With LDA, we obtain for a neutral missing Nb atom (V_Nb) in Ga3PtNb2 (P63/mmc, No. 194) (36-atom cell, from the pure elements) (remark: doubtful: it includes the strain energy of another functional's geometry) an energy of formation of 2.9 eV.

With r²SCAN, we obtain for NiBaGe(1 0 1) surface (P4/nmm, No. 129) (11.3 Å film) a density of states within about 0.2 eV of the Fermi energy of 0.733 states/eV per atom.

Calculations on a neutral native vanadium interstitial in VHf2Ba3O9 (P-3m1, No. 164) (30-atom cell) with LDA yield an electron spin polarization in an energy window around E_F of 72.56 %, a total magnetic moment per cell of 6.32 μB and a maximum local spin moment of 2.469 μB.

With r2SCAN+rVV10, we obtain for ZnCu2SiSe4 (Pmn21, No. 31) a calculated largest spacing between adjacent energy levels near the Fermi level of 0.894 eV and a calculated energy gap between occupied and unoccupied states of 0.894 eV. When it is measured, the band gap is 2.2 eV (orthorhombic, wurtzite-derived).

Calculations on a P dopant on a Te site (P_Te) in CaGeTe2 (R-3m, No. 166) (1 in 14) with r²SCAN yield an a-axis length of 4.324 Å, a cell parameter along the c axis of 21.76 Å, an average distance from the dopant site to its 6 nearest neighbors of 2.812 Å and a change in cell volume per atom of -1.913 %.

Calculations on a Zr dopant on a vanadium site (Zr_V) in IrMoV2 (Fm-3m, No. 225) (1 in 16) with BEEF-vdW yield a density of states within about 0.4 eV of the Fermi energy of 1.203 states/eV per atom.

Calculations on a 2D sheet of ErHCl (R-3m, No. 166) (1 layer) with r2SCAN+D3(BJ) yield a cleavage energy E_cl of 0.2 J/m².

Calculations on a neutral O vacancy (site 1 of 2) in SiO2 (Im-3m) (24-atom cell, Si-rich) with LDA (remark: doubtful: it includes the strain energy of another functional's geometry) yield an energy of formation of 1.6 eV.